We ran HSE06 with spin-orbit coupling on barium silver tin sulfide (BaAg2SnS4) (space group I222) (geometry optimized with r2SCAN) and found that its calculated Eg^dir is 1.94 eV.
We ran r2SCAN-L on cubic diamond (carbon) and found that its calculated Eg^dir is 5.69 eV. Experimentally, it has a smallest direct gap of 7.5 eV (diamond, approximate).